Calculations on a (110)-oriented surface of LaYPdCu [F-43m] (10.0 Å film) with HSEsol+SOC yield a work function of 2.9 eV.

Calculations on a (110)-oriented surface of CoPt2 [I4/mmm] (5.7 Å film) with HSE06 yield a work function of 5.1 eV.